DFT results

step in which adsorbed TaI5 and adsorbed AlI2 react to give adsorbed TaI4 and adsorbed AlI3 on Al-terminated Al3Ta(110)
functional: r²SCAN+rVV10//rev-vdW-DF2
remark: this method puts whole depositions too far uphill
Δ_rE for separately adsorbed species: -1.50 eV

isolated HfO2(101) slab of 8 cation layers cleaved from the bulk polar orthorhombic Pmn21 phase, indexing cell: 3.4 × 5.1 × 3.8 Å, surfaces: bare, face naming: by as-cut polarization
functional: one-shot HSE06 on r²SCAN+rVV10 orbitals and geometries
remark: not checked against measurements
bulk energy of the parent phase with respect to monoclinic P21/c bulk: 136.2 meV per cation

3C-carborundum in F-43m, no. 216, Na_Si
functional: r²SCAN with HSE06 band edges
remark: such peaks were too low in GaN
emission peak energy for radiative hole capture in charge state -1: 1.49 eV

β-gallium sesquioxide, N_O-C_O complex, charge -1, at a 3-fold site of O, C1 but nearly Cs symmetry, atom: the defect's N, with 1 C and 3 Ga as neighbours
functional: r2SCAN
Einstein wavenumber ν̃_E in the stiffest direction with the remaining atoms held fixed: 687 1/cm
Einstein-oscillator wavenumber ν̃_E for one atom vibrating along its second-stiffest axis in an otherwise rigid lattice: 676 1/cm
Einstein-oscillator wavenumber ν̃_E for one atom vibrating along its axis of smallest force constant in an otherwise rigid lattice: 629 1/cm

dipalladium silicide in P-62m, no. 189, v_Pd
functional: RPBE + transition-state theory with r²SCAN vibrations
remark: the same calculation in r2SCAN missed its lab check on diffusion in compounds; the vibrations may not be converged with the k-points; the crystal distorts easily, so it may depend on the cell; may be far off, as the crystal is nearly unstable; an unusually small prefactor, for which the harmonic approximation is untested
base-10 logarithm of the point-defect diffusivity (cm²/s) at 300 °C for migration within the basal plane: -12.2

the reaction BHI* → BH* + I* on Mo(321)
functional: harmonic transition-state theory on rev-vdW-DF2
remark: this method missed its lab check on barriers
log10 of the forward rate constant in s⁻¹ at 200 °C: 12.4
log10 of the forward rate constant in s⁻¹ at 300 °C: 12.4
log10 of the forward rate constant in s⁻¹ at 400 °C: 12.5
300 °C reverse rate constant per site at unit coverages, log10(k/s⁻¹): -1.5

low-density amorphous InGaZnO4 (4.75 g/cm³), O atom (bonded to 2 In and 1 Ga; 3.16 Å from the defect) at interstitial H (charge +1; as a hydroxyl; nearest metals Zn at 2.4 Å, In at 2.5 Å, Zn at 2.6 Å, Ga at 3.3 Å and Ga at 3.7 Å)
functional: r2SCAN
remark: not checked against measurements; a learned potential made the glass; without the cell's charged background, about 0.2 eV higher per unit of positive charge; with the core hole its sign may differ
O 1s binding energy shift in the initial-state approximation, relative to the O mean in the pristine film: 0.02 eV
initial-state O 1s core-level binding energy shift relative to the same atom in the defect-free structure: 0.28 eV

amorphous oxide with a metal composition of In:Ga:Zn = 5:1:6, H atom (neighbours In at 1.85 Å (which has 4 O), In at 2.13 Å (5 O); nearest O at 2.52 and 2.56 Å) at an O vacancy holding two H (charge 0; as two H on metals; the missing O was bonded to 1 In, 1 Ga and 1 Zn; nearest metals Zn at 1.9 Å, Ga at 1.9 Å, In at 2.3 Å, Zn at 3.4 Å and Zn at 3.5 Å)
functional: HSE06 on r²SCAN geometries
remark: such values missed their lab check, which had only other elements; a learned potential made the glass
C_Q (e²qQ/h) of ²H: 0.055 MHz
quadrupolar asymmetry: 0.16

transition structure for the gas-phase conversion of WCl5 and Si(NH2)4 into W(NH2)Cl4 and SiCl(NH2)3, doublet path; second reactant: a molecular model of an amino group; surface modeled: silicon nitride
functional: ωB97X-D3(BJ)
remark: another of the model's groups binds in the highest saddle, which may lie too low
imaginary-mode wavenumber (magnitude): 118 1/cm
additional inter-reactant W–N bond distance: 2.20 Å
order of the additional tungsten-nitrogen bond between the two reacting species from Mayer analysis: 0.62
q_Hirshfeld (first reactant fragment): -0.30 e
sum of atomic spin populations over the first reactant: 0.97

elemental silicon in Fd-3m, no. 227, Te substituting for Si at the (111) coherent twin boundary, defect charge of 0
functional: PBEsol on rescaled r²SCAN geometries (VASP)
remark: not checked against measurements
ΔE_seg (site adjacent to the fault plane, nearest position, negative = segregation favored): 0.004 eV
E_seg at the most stable site near the fault, negative for binding: -0.108 eV

α-quartz silicon(IV) oxide in P3_221, no. 154, Cu_i, charge 0, spin 1/2, about C2 symmetry, nucleus: Si with 4 O at 1.64 to 1.71 Å and 1 Cu at 2.33 Å, 2.33 Å from the atom with the most spin
functional: r²SCAN on HSE06 geometries
remark: this charge is never the stable one; the isotropic part lacks core polarization
Si-29 contact hyperfine constant: -213 MHz
anisotropic part b of the silicon-29 hyperfine interaction (where A∥ = a + 2b): -16.5 MHz

O adatom defect in free-standing monolayer h-BN
functional: HSE06
remark: such sites, shapes and spins missed their lab check
total magnetic moment (spin only) in charge state +1: 1 μ_B
shortest O–B interatomic distance at charge +1: 1.36 Å
Bader partial charge on the O atom, cell charge +1: -1.61 e
total magnetic moment (spin only) in charge state 0: 0.0 μ_B
shortest O–B interatomic distance at charge 0: 1.44 Å
Bader partial charge on the O atom, cell charge 0: -0.86 e

reaction Ru(tmm)* → Ru(CH2C(CH)CH2)* + H* on Ru/Si-terminated CsCl-type RuSi(110), tmm: trimethylenemethane
functional: rev-vdW-DF2
d_TS(C-H), breaking bond: 1.61 Å
abs(ν_imag) at the TS, rigid slab: 731 1/cm
Bader charge on the adsorbate in the transition state (net): -0.90 e
zero-point vibrational energy correction to the forward reaction barrier: -0.15 eV

gas-phase EI fragmentation pathway AlCl2(OSiH3) + e⁻ → [AlCl2]⁺ + SiH3O + 2e⁻
functional: B2GP-PLYP-D3(BJ)//ωB97X-D3(BJ)
remark: not checked against measurements
0 K thermochemical threshold energy: 13.57 eV

pristine TiN(100), surface Ti atom (bonded to 5 N, and to 2 C of the adsorbate; 0.1 Å below the adsorbate-free surface's top heavy atom; one of 2 alike) beside intact adsorbed pyridine, adsorbate coverage of 0.86 per nm²
functional: r²SCAN ΔSCF on r²SCAN+rVV10 geometries
remark: its lab check passed, but had no case like this
titanium 2p3/2 core-electron binding energy shift (ΔCEBE) from the same level in the substrate: 0.13 eV
Ti 2p3/2 CLS in the initial-state approximation, relative to the substrate peak: 0.21 eV
Ti 2p3/2 XPS shift due to final-state effects, measured from the substrate's own peak: -0.08 eV

Si-terminated hexagonal MoSi2(10-11) with adsorbed CH2C(CH)CH
functional: r²SCAN+rVV10//rev-vdW-DF2
remark: the same calculation in rev-vdW-DF2 missed its lab check
formation energy relative to CH4(g) and H2(g): 3.80 eV